compound, space group, case, method, remark, result
NbIr, P4/mmm, -, PBEsol+DMFT, -, long-time d-shell moment in the paramagnet (maximum over sites) 0.082 μB; largest instantaneous d-electron local moment 1.714 μB; effective mass enhancement 1.074
IrN2, P21/c, -0.75% uniaxial strain along [100], HSE06, -, volume per atom 9 Å³/atom
Ru2AlNi, No. 25, -, rSCAN, doubtful: it includes the strain energy of another functional's geometry, ΔHf -0.2 eV atom⁻¹
Sc2Ir3Zn, No. 164, -, PBEsol, -, room-temperature resistivity 5 micro-ohm cm
ScGe2BiSe5, No. 156, -, LDA, -, volume per atom 24 Å³/atom
Ga2AlSbAs2, No. 21, -, r2SCAN, -, ΔHf 0.0 eV atom⁻¹
ordered W0.5Mo0.5GeSi, No. 8, -, r2SCAN, -, room-temperature resistivity 17 micro-ohm cm
ordered Zn0.25Cd0.5Hg0.25S, No. 111, -, rev-vdW-DF2, -, volume per atom 25 Å³/atom
ZrAgAl, No. 187, +1.5% uniaxial strain along [0001], AM05, -, lowest zone-centre optic mode frequency (negative when imaginary) 107.2 cm⁻¹
Ga4NP2Sb, No. 156, -2% uniaxial strain along [1-100], r2SCAN, -, volume per atom 20 Å³/atom
VPbO2, No. 166, -2% uniaxial strain along [11-20], PBEsol+SOC, -, density of electronic states g(E) within roughly 0.2 eV on either side of the Fermi level 0.821 states/eV per atom; maximum atom-resolved spin moment 1.658 μB; largest magnitude of the atomic orbital moment μL 0.049 μB
VNi2Ag, No. 123, on the lattice of VPd2Ag, r2SCAN, -, average nearest-neighbor distance 2.605 Å; Ni-site bond length averaged over the 12 nearest neighbours 2.773 Å